binary-encounter-Bethe (BEB) theory on G0W0 levels//ωB97X-D3(BJ) gives gaseous ScH(OMe)2 (name: hydridodimethoxoscandium) (remark: not checked against measurements) a total electron-impact ionization cross section at 70 eV of 14.2 Å², a total electron-impact ionization cross section at 100 eV of 14.0 Å², a total electron-impact ionization cross section at 200 eV of 11.3 Å², a total electron-impact ionization cross section at 500 eV of 6.80 Å² and a total electron-impact ionization cross section at 1000 eV of 4.16 Å².
binary-encounter-Bethe (BEB) theory on G0W0 levels//ωB97X-D3(BJ) predicts that gaseous Bi(NH2)3 (name: triamidobismuth) (remark: not checked against measurements) has a total electron-impact ionization cross section at 70 eV of 13.7 Å², a total electron-impact ionization cross section at 100 eV of 13.2 Å², a total electron-impact ionization cross section at 200 eV of 10.3 Å², a total electron-impact ionization cross section at 500 eV of 5.96 Å² and a total electron-impact ionization cross section at 1000 eV of 3.59 Å².
binary-encounter-Bethe (BEB) theory on G0W0 levels//ωB97X-D3(BJ) predicts that gaseous SeMe(tBu) (name: (tert-butyl)(methyl)selenium) (remark: not checked against measurements) has a total electron-impact ionization cross section at 70 eV of 19.9 Å², a total electron-impact ionization cross section at 100 eV of 18.9 Å², a total electron-impact ionization cross section at 200 eV of 14.5 Å², a total electron-impact ionization cross section at 500 eV of 8.31 Å² and a total electron-impact ionization cross section at 1000 eV of 4.98 Å².
binary-encounter-Bethe (BEB) theory on G0W0 levels//ωB97X-D3(BJ) predicts that gaseous SnH2(OMe) (name: dihydrido(methoxo)tin) (remark: not checked against measurements) has a total electron-impact ionization cross section at 70 eV of 9.93 Å², a total electron-impact ionization cross section at 100 eV of 9.50 Å², a total electron-impact ionization cross section at 200 eV of 7.38 Å², a total electron-impact ionization cross section at 500 eV of 4.26 Å² and a total electron-impact ionization cross section at 1000 eV of 2.57 Å².
binary-encounter-Bethe (BEB) theory on Hartree-Fock orbitals with an ωB97M-V threshold gives gaseous Ni(allyl)(hfac) (name: (allyl)(hexafluoroacetylacetonato)nickel) (remark: not checked against measurements; its ionization threshold is unsure) a total electron-impact ionization cross section at 70 eV of 22.5 Å², a total electron-impact ionization cross section at 100 eV of 23.9 Å², a total electron-impact ionization cross section at 200 eV of 21.7 Å², a total electron-impact ionization cross section at 500 eV of 14.3 Å² and a total electron-impact ionization cross section at 1000 eV of 9.12 Å².
binary-encounter-Bethe (BEB) theory on G0W0 levels//ωB97X-D3(BJ) predicts that gaseous LuH3 (name: lutetium trihydride) (remark: not checked against measurements) has a total electron-impact ionization cross section at 70 eV of 6.48 Å², a total electron-impact ionization cross section at 100 eV of 6.25 Å², a total electron-impact ionization cross section at 200 eV of 5.14 Å², a total electron-impact ionization cross section at 500 eV of 3.43 Å² and a total electron-impact ionization cross section at 1000 eV of 2.34 Å².
binary-encounter-Bethe (BEB) theory on G0W0 levels//ωB97X-D3(BJ) predicts that gaseous Sn(SH)2 (name: bis(sulfanyl)tin) (remark: not checked against measurements) has a total electron-impact ionization cross section at 70 eV of 13.2 Å², a total electron-impact ionization cross section at 100 eV of 12.1 Å², a total electron-impact ionization cross section at 200 eV of 8.73 Å², a total electron-impact ionization cross section at 500 eV of 4.77 Å² and a total electron-impact ionization cross section at 1000 eV of 2.80 Å².
binary-encounter-Bethe (BEB) theory on G0W0 levels//ωB97X-D3(BJ) predicts that gaseous SiH2(vinyl) (name: dihydrido(vinyl)silicon) (remark: not checked against measurements) has a total electron-impact ionization cross section at 70 eV of 9.69 Å², a total electron-impact ionization cross section at 100 eV of 9.12 Å², a total electron-impact ionization cross section at 200 eV of 6.89 Å², a total electron-impact ionization cross section at 500 eV of 3.89 Å² and a total electron-impact ionization cross section at 1000 eV of 2.32 Å².
binary-encounter-Bethe (BEB) theory on G0W0 levels//ωB97X-D3(BJ) gives gaseous Nb(SH)5 (name: pentakis(sulfanyl)niobium) (remark: not checked against measurements) a total electron-impact ionization cross section at 70 eV of 26.8 Å², a total electron-impact ionization cross section at 100 eV of 25.0 Å², a total electron-impact ionization cross section at 200 eV of 18.7 Å², a total electron-impact ionization cross section at 500 eV of 10.5 Å² and a total electron-impact ionization cross section at 1000 eV of 6.21 Å².
binary-encounter-Bethe (BEB) theory on G0W0 levels//ωB97X-D3(BJ) gives gaseous GaMe2(Me-amd) (name: (N,N'-dimethylacetamidinato)dimethylgallium) (remark: not checked against measurements) a total electron-impact ionization cross section at 70 eV of 25.5 Å², a total electron-impact ionization cross section at 100 eV of 24.9 Å², a total electron-impact ionization cross section at 200 eV of 20.0 Å², a total electron-impact ionization cross section at 500 eV of 12.0 Å² and a total electron-impact ionization cross section at 1000 eV of 7.37 Å².
binary-encounter-Bethe (BEB) theory on G0W0 levels//ωB97X-D3(BJ) gives gaseous P(vinyl)3 (name: trivinylphosphine) (remark: not checked against measurements) a total electron-impact ionization cross section at 70 eV of 19.7 Å², a total electron-impact ionization cross section at 100 eV of 18.8 Å², a total electron-impact ionization cross section at 200 eV of 14.5 Å², a total electron-impact ionization cross section at 500 eV of 8.34 Å² and a total electron-impact ionization cross section at 1000 eV of 5.01 Å².
binary-encounter-Bethe (BEB) theory on Hartree-Fock orbitals with an ωB97M-V threshold gives gaseous GaCl2(hmds) (name: (bis(trimethylsilyl)amido)dichlorogallium) (remark: not checked against measurements) a total electron-impact ionization cross section at 70 eV of 32.7 Å², a total electron-impact ionization cross section at 100 eV of 31.8 Å², a total electron-impact ionization cross section at 200 eV of 25.1 Å², a total electron-impact ionization cross section at 500 eV of 14.8 Å² and a total electron-impact ionization cross section at 1000 eV of 8.99 Å².
binary-encounter-Bethe (BEB) theory on G0W0 levels//ωB97X-D3(BJ) gives gaseous GaBr3(py) (name: tribromo(pyridine)gallium) (remark: not checked against measurements) a total electron-impact ionization cross section at 70 eV of 28.2 Å², a total electron-impact ionization cross section at 100 eV of 27.0 Å², a total electron-impact ionization cross section at 200 eV of 21.1 Å², a total electron-impact ionization cross section at 500 eV of 12.4 Å² and a total electron-impact ionization cross section at 1000 eV of 7.56 Å².
binary-encounter-Bethe (BEB) theory on G0W0 levels//ωB97X-D3(BJ) predicts that gaseous ZnMe(CH2Ph) (name: (benzyl)(methyl)zinc) (remark: not checked against measurements) has a total electron-impact ionization cross section at 70 eV of 23.4 Å², a total electron-impact ionization cross section at 100 eV of 22.8 Å², a total electron-impact ionization cross section at 200 eV of 18.4 Å², a total electron-impact ionization cross section at 500 eV of 11.2 Å² and a total electron-impact ionization cross section at 1000 eV of 6.90 Å².
binary-encounter-Bethe (BEB) theory on G0W0 levels//ωB97X-D3(BJ) predicts that gaseous Cu(NH2)(acac) (name: (acetylacetonato)(amido)copper) (remark: not checked against measurements) has a total electron-impact ionization cross section at 70 eV of 21.2 Å², a total electron-impact ionization cross section at 100 eV of 21.5 Å², a total electron-impact ionization cross section at 200 eV of 18.4 Å², a total electron-impact ionization cross section at 500 eV of 11.7 Å² and a total electron-impact ionization cross section at 1000 eV of 7.34 Å².
binary-encounter-Bethe (BEB) theory on G0W0 levels//ωB97X-D3(BJ) gives gaseous 4-FC6H4NH2 (name: 4-fluoroaniline) (remark: not checked against measurements) a total electron-impact ionization cross section at 70 eV of 16.9 Å², a total electron-impact ionization cross section at 100 eV of 16.7 Å², a total electron-impact ionization cross section at 200 eV of 13.6 Å², a total electron-impact ionization cross section at 500 eV of 8.12 Å² and a total electron-impact ionization cross section at 1000 eV of 4.96 Å².
binary-encounter-Bethe (BEB) theory on G0W0 levels//ωB97X-D3(BJ) gives gaseous Ge(SMe)4 (name: tetrakis(methanethiolato)germane) (remark: not checked against measurements) a total electron-impact ionization cross section at 70 eV of 32.7 Å², a total electron-impact ionization cross section at 100 eV of 30.7 Å², a total electron-impact ionization cross section at 200 eV of 23.1 Å², a total electron-impact ionization cross section at 500 eV of 13.0 Å² and a total electron-impact ionization cross section at 1000 eV of 7.73 Å².
binary-encounter-Bethe (BEB) theory on G0W0 levels//ωB97X-D3(BJ) gives gaseous ZrCl2Br (name: bromodichlorozirconium) (remark: not checked against measurements) a total electron-impact ionization cross section at 70 eV of 15.6 Å², a total electron-impact ionization cross section at 100 eV of 14.7 Å², a total electron-impact ionization cross section at 200 eV of 11.2 Å², a total electron-impact ionization cross section at 500 eV of 6.39 Å² and a total electron-impact ionization cross section at 1000 eV of 3.82 Å².
binary-encounter-Bethe (BEB) theory on G0W0 levels//ωB97X-D3(BJ) predicts that gaseous MoCl5(hmds) (name: (bis(trimethylsilyl)amido)pentachloromolybdenum) (remark: not checked against measurements) has a total electron-impact ionization cross section at 70 eV of 51.4 Å², a total electron-impact ionization cross section at 100 eV of 49.1 Å², a total electron-impact ionization cross section at 200 eV of 37.8 Å², a total electron-impact ionization cross section at 500 eV of 21.7 Å² and a total electron-impact ionization cross section at 1000 eV of 13.0 Å².
binary-encounter-Bethe (BEB) theory on G0W0 levels//ωB97X-D3(BJ) predicts that gaseous MnI3 (name: manganese triiodide) (remark: not checked against measurements; spin-contaminated) has a total electron-impact ionization cross section at 70 eV of 19.3 Å², a total electron-impact ionization cross section at 100 eV of 17.9 Å², a total electron-impact ionization cross section at 200 eV of 13.4 Å², a total electron-impact ionization cross section at 500 eV of 7.65 Å² and a total electron-impact ionization cross section at 1000 eV of 4.59 Å².
binary-encounter-Bethe (BEB) theory on G0W0 levels//ωB97X-D3(BJ) predicts that gaseous Pt(CO)3(CNMe) (name: tricarbonyl(methyl isocyanide)platinum) (remark: not checked against measurements) has a total electron-impact ionization cross section at 70 eV of 22.8 Å², a total electron-impact ionization cross section at 100 eV of 22.7 Å², a total electron-impact ionization cross section at 200 eV of 18.7 Å², a total electron-impact ionization cross section at 500 eV of 11.4 Å² and a total electron-impact ionization cross section at 1000 eV of 7.00 Å².
binary-encounter-Bethe (BEB) theory on G0W0 levels//ωB97X-D3(BJ) predicts that gaseous AlMe2(NMe2) (name: (dimethylamido)dimethylaluminium) (remark: not checked against measurements) has a total electron-impact ionization cross section at 70 eV of 18.5 Å², a total electron-impact ionization cross section at 100 eV of 17.7 Å², a total electron-impact ionization cross section at 200 eV of 13.8 Å², a total electron-impact ionization cross section at 500 eV of 7.92 Å² and a total electron-impact ionization cross section at 1000 eV of 4.76 Å².
binary-encounter-Bethe (BEB) theory on G0W0 levels//ωB97X-D3(BJ) predicts that gaseous PMe3 (name: trimethylphosphine) (remark: not checked against measurements) has a total electron-impact ionization cross section at 70 eV of 13.7 Å², a total electron-impact ionization cross section at 100 eV of 13.1 Å², a total electron-impact ionization cross section at 200 eV of 10.0 Å², a total electron-impact ionization cross section at 500 eV of 5.71 Å² and a total electron-impact ionization cross section at 1000 eV of 3.42 Å².
binary-encounter-Bethe (BEB) theory on G0W0 levels//ωB97X-D3(BJ) gives gaseous ReO2(NMe2) (name: (dimethylamido)dioxorhenium) (remark: not checked against measurements) a total electron-impact ionization cross section at 70 eV of 16.1 Å², a total electron-impact ionization cross section at 100 eV of 16.0 Å², a total electron-impact ionization cross section at 200 eV of 13.1 Å², a total electron-impact ionization cross section at 500 eV of 7.94 Å² and a total electron-impact ionization cross section at 1000 eV of 4.87 Å².